Within ωB97X-D3(BJ), the protolytic elimination of HCl from WCl₆ + PH₃ to form W(PH₂)Cl₅ in the gas phase is found to have a reacting W-Cl bond length in reactant 1 of 2.27 Å, a BO_Mayer(W–Cl) of the reacting bond in reactant 1 of 1.17, a W Hirshfeld charge (first reactant) of 0.57 e, a H–P interatomic distance for the bond undergoing reaction in the second reactant of 1.42 Å and a Mayer bond order of the reacting H-P bond in the second reactant of 0.98.
Within ωB97X-D3(BJ), the product complex of the gas-phase ligand exchange WCl5 + Ga(CH3)3 → W(CH3)Cl4 + Ga(CH3)2Cl (doublet) is found to have a d(W–Cl) for the bond broken by the reaction of 2.60 Å, a Mayer bond order of the W–Cl bond broken in the reaction of 0.48, a d(Ga–C) for the bond broken by the reaction of 5.17 Å, a Mayer bond order of the Ga–C bond broken in the reaction of 0.00, a distance between the W and C atoms that become bonded in the reaction of 2.10 Å and a Mayer bond order for the tungsten–carbon bond established in the course of the reaction of 1.11.